Computed values

Within detailed balance with unit sticking on rev-vdW-DF2, a CH3F surface species on NiSi(010) with Ni and Si in the outermost layer (axis lengths b < a < c) (remark: this method missed its lab check on binding energies) is found to have a log10 of the desorption rate constant in s⁻¹ (200 °C) of 12.4, a log10 of the desorption rate constant in s⁻¹ (300 °C) of 12.6 and a log10 of the desorption rate constant in s⁻¹ (400 °C) of 12.7.
the gas-phase reaction HfH(NMe2)3 → Hf(NMe2)3 + H was studied in a collision-limit estimate on r2SCAN-D4//PBE0-D3(BJ) (remark: not checked against measurements), where its log10 of an upper bound on the high-pressure rate constant in s⁻¹ (200 °C) equals -20.2, its log10 of an upper bound on the high-pressure rate constant in s⁻¹ (300 °C) equals -13.8 and its log10 of an upper bound on the high-pressure rate constant in s⁻¹ (400 °C) equals -9.3.
Within ωB97M-V//ωB97X-D3(BJ), gaseous Zr(MeCp)2Me(OMe) (name: methoxo(methyl)bis(methylcyclopentadienyl)zirconium) is found to have a change in the cation's energy on relaxing from the neutral's geometry of -0.47 eV.
Within r2SCAN+rVV10, a surface Mo atom (bonded to 10 Mo, and to C and S of the adsorbate; 0.1 Å above the adsorbate-free surface's top heavy atom) beside reacted COS (split into CO (on Mo) and S (on Mo)) on bare Mo(110) surface (coverage 0.89 per nm²) (remark: other products may be lower) is found to have a shortest bond length Mo-Mo of 2.69 Å, a longest bond length Mo-Mo of 3.18 Å, a bond length Mo-C (to the adsorbate) of 2.70 Å and a bond length Mo-S (to the adsorbate) of 2.72 Å.
gaseous CF2=CFCH=CH2⁺ (doublet, cation of: 1,1,2-trifluoro-1,3-butadiene) was studied in ωB97X-D3(BJ), where its zero-point energy equals 1.727 eV.
Cu_Hf in baddeleyite-type HfO2 (charge 0, spin 1/2, about C1 symmetry, nucleus: Hf with 7 O at 2.04 to 2.25 Å, 3.49 Å from the atom with the most spin) was studied in r2SCAN on HSE06 geometries (remark: hardly checked against measurements for such a metal; a lower, rearranged state exists; the isotropic part lacks core polarization), where its isotropic ¹⁷⁷Hf hyperfine coupling a equals -6.64 MHz and its axial ¹⁷⁷Hf hyperfine coupling b (A∥ = a + 2b) equals 0.35 MHz.
O2 on Se's site in free-standing monolayer PdSe2 (pentagonal) was studied in rev-vdW-DF2 (remark: a lower bound, as the guest's own compounds aren't counted; not checked against measurements), where its formation energy when neutral (Se-rich, with O from O2 gas) equals -0.75 eV and its formation energy when neutral (Pd-rich, with O from O2 gas) equals -0.94 eV.
Within LAK on r2SCAN geometries, a Zn atom (bonded to 4 O; 3.93 Å from the defect) at interstitial H (charge -1; as a hydroxyl; nearest metals Ga at 2.3 Å, Zn at 2.4 Å, Zn at 2.5 Å, Zn at 2.5 Å and In at 3.1 Å) in amorphous mixed oxide of indium, gallium and zinc in the atomic proportions 1:1:2 (remark: such values missed their lab check; a learned potential made the glass; it may ionize in a larger cell; metals trap two of the electrons, and in HSE06 such forms are almost never as stable as charge +1) is found to have a quadrupole coupling C_Q of ⁶⁷Zn of 22.3 MHz.
Within HSE06-D3(BJ)//r2SCAN+rVV10, the etch step (*O)3Si(OH) + HF(g) + H2O(g) → (*O)2SiF(OH) + *OH + H2O(g) (HF breaking the Si-O back bond, with H2O as the proton's relay) on OH-terminated α-cristobalite SiO2(101) (4.9 single silanols/nm²) (1.63 nm² cell) (remark: not checked against measurements; a better way to the gas may need less) is found to have a desorption energy of the gaseous product of 0.48 eV.
Within HISS, Sc_Si in diamond cubic Si (No. 227) (net spin 0 μB at charge +1 and 1 μB at charge 0, in a metastable form at charge 0) (remark: it has rearranged away from the named sites; such values missed their lab check) is found to have an emission width at 0 K (electron capture at charge +1) of 0.12 eV and an emission width at 0 K (hole capture at charge 0) of 0.11 eV.
Within scalar-relativistic CCSD(T), an isolated pair of neutral Co and Se atoms (lowest electronic state found, head-on collision, by centre-of-mass energy) (remark: not checked against measurements; less sure, as one determinant describes the pair poorly) is found to have a distance of closest approach (at 1 eV) of 1.656 Å and a distance of closest approach (at 100 eV) of 0.999 Å.
Within HSE06-D3(BJ)//r2SCAN+rVV10, H2 adsorbed on amorphous Al2O3 with 7.2 OH per nm², carrying the product of Mo(cht)(CO)3 → Mo(cht)(CO)2* + CO (1.11 nm² cell) (remark: not checked against measurements; one patch of a glass that a learned potential made; the slab has a lower form) is found to have a molecular adsorption energy (negative if bound) of -0.15 eV.
An In atom (bonded to 6 O; to 5 O without the defect; 2.63 Å from the defect) at interstitial H (charge -1; as a hydroxyl; nearest metals Zn at 2.6 Å, In at 2.6 Å, In at 2.7 Å, Ga at 3.0 Å and In at 3.4 Å) in a-InGaZnO4 (cooling rate 270 K/ps) was studied in HSE06 on r2SCAN geometries (remark: such values missed their lab check, which had only other elements; a learned potential made the glass; metals trap two of the electrons, and in HSE06 such forms are almost never as stable as charge +1), where its quadrupole coupling C_Q of ¹¹⁵In equals 66 MHz.
Within HSE06 on r2SCAN geometries, a Zn atom (bonded to 4 O; 3.42 Å from the defect) at interstitial H (charge -1; as H on metal; nearest metals Ga at 1.6 Å, Zn at 2.0 Å, Ga at 2.6 Å, Ga at 2.9 Å and Ga at 3.0 Å) in amorphous In-Ga-Zn oxide (In:Ga:Zn = 1:3:2) (remark: such values missed their lab check; a learned potential made the glass; usually not the lowest form at this charge) is found to have a quadrupole coupling C_Q of ⁶⁷Zn of 23.5 MHz.
The reaction Ru(tmm)(CO)3 → Ru(tmm)(CO)2* + CO (Ru(tmm)(CO)3 = tricarbonyl(trimethylenemethane)ruthenium) at a full inhibitor layer of pyridine (bound by pyridine + H* → C5H6N*; 1.4 per nm²), less one molecule per cell, on amorphous TiO2 with 4.1 OH per 100 Å² of surface (1.46 nm² cell) was studied in optB88-vdW//r2SCAN+rVV10 (remark: not checked against measurements; an unconfirmed saddle; one patch of a glass that a learned potential made), where its transition-state energy (relative to the separated reactants) equals 0.91 eV, its activation barrier (from the adsorbed state) equals 1.72 eV and its shift of the transition-state energy by the inhibitor (inhibited less uninhibited surface, each at its best site) equals 0.18 eV.
Within DD-RSH-CAM, Bi_W in 2H-WSe2 (remark: a lower state may be missing; this method missed its lab check on levels) is found to have a zero phonon line (electron capture at charge 0) of 0.95 eV, a relaxation energy (electron capture at charge 0) of 0.03 eV, an emission peak if radiative (electron capture at charge 0) of 0.92 eV and an emission width at 300 K (electron capture at charge 0) of 0.08 eV.
the gas-phase dissociative electron attachment e⁻ + InCl2(NHtBu) → InCl(NHtBu) + Cl⁻ was studied in r2SCAN-D4//ωB97X-D3(BJ) (remark: not checked against measurements), where its thermochemical threshold energy at 0 K equals 0.18 eV.
Migration of the H interstitial in ZrC (No. 225) (no tunneling, under 1 bar of H2, as if the solution stayed dilute and no compound formed) was studied in PBEsol + harmonic transition-state theory on rescaled r2SCAN geometries and vibrations (remark: not checked against measurements), where its log10 of the permeability in atoms/(m s) (100 °C) equals 5.1, its log10 of the permeability in atoms/(m s) (400 °C) equals 11.2 and its log10 of the permeability in atoms/(m s) (800 °C) equals 14.1.
Within r²SCAN, an In atom (bonded to 5 O at 2.16 to 2.36 Å) in amorphous mixed oxide of indium, gallium and zinc in the atomic proportions 3:1:2 (defect-free, quenched sample 2) (remark: such values missed their lab check, which had only other elements; a learned potential made the glass) is found to have a quadrupole coupling C_Q of ¹¹⁵In of 122 MHz and a field-gradient asymmetry η of 0.48.
gaseous Ge(OMe)4⁻ (doublet, anion of: tetramethoxygermane) was studied in ωB97X-D3(BJ), where its shortest Ge-O distance (center to ligand) equals 1.828 Å, its longest Ge-O distance (center to ligand) equals 1.912 Å, its smallest O-Ge-O angle equals 93 degrees and its largest O-Ge-O angle equals 168 degrees.
the gas-phase dissociative ionization e⁻ + SbCl2(NHMe) → SbCl(NHMe) + Cl⁺ + 2 e⁻ was studied in B2GP-PLYP-D3(BJ)//ωB97X-D3(BJ) (remark: not checked against measurements), where its thermochemical threshold energy at 0 K equals 16.36 eV.
Within RPBE + defect scattering theory, C_i in AlOs (No. 221) (remark: not checked against measurements; spin-orbit coupling would change it) is found to have a residual resistivity in the dilute limit of 3.65 μΩ cm per at.%.
Within scalar-relativistic r2SCAN, a free pair of neutral vanadium and barium atoms (lowest electronic state found) is found to have a highest occupied orbital energy (2.2 Å apart) of -2.99 eV and a highest occupied orbital energy (2.4 Å apart) of -2.94 eV.
the aqueous Si(OSiH3)F2-OSiH3 + NH3 reaction (Si–O cleavage, SiO2 cluster model) (3 further explicit waters, etchant at 1 mol/L, associative path) was studied in ωB97M-V/C-PCM//B3LYP-D4 (remark: this method missed its lab check), where its Gibbs energy barrier at 25 °C (largest rise from the reactants or any minimum reached first, even off the path) equals 71.6 kJ/mol and its log10 of the Eyring rate per bond in s⁻¹ (25 °C, 1 mol/L of etchant) equals 0.3.